{"compound": "Pca2₁ HfO2 with 18.8% La on cation sites, compensated by vacancies on 4.69% of O sites", "system": "fully relaxed, single Hf26La6O61 SQS", "method": "r2SCAN+rVV10", "remark": "the polar phase is strongly distorted", "volume per cation site [Å³]": 35.15, "average polar anion displacement relative to the fluorite structure [Å]": 0.187}
{"compound": "non-crystalline In-Zn oxide of metal composition In:Zn = 1:5", "system": "O atom (bonded to 2 In and 2 Zn; 1.79 Å from the defect) at interstitial H (charge +1; as a hydroxyl; nearest metals Zn at 2.4 Å, In at 2.8 Å, Zn at 2.8 Å, Zn at 2.8 Å and In at 2.9 Å)", "method": "HSE06 on r2SCAN geometries", "remark": "such values missed their lab check; a learned potential made the glass; includes a lasting rearrangement of the glass", "¹⁷O quadrupole coupling C_Q (eQV_zz/h) [MHz]": 3.03}